Formula & Case & Functional & Shortest Al-Rh distance [Å] & Bader charge of the Al solute [e] & Expansion normal to the boundary, relative to the clean one [Å] \\
\hline
Al at the Σ3 (111)[1-10] symmetric tilt grain boundary (coherent twin) in fcc Rh & substituting for Rh, 5.33 solute atoms per nm² & DFT (r2SCAN) & 2.66 & 2.11 & -0.01 \\